Computed values

Crystal; Symmetry; System; Theory; Result; observed
ZrTiSiGe; Pmmm; -; r2SCAN; volume 17.1 Å³/atom; -
15R-ZnS; R3m; +2.25% shear strain between [11-20] and [1-100]; PBE; calculated band gap 2.17 eV; unstrained ZnS (phase not stated): band gap 3.6 eV (bulk)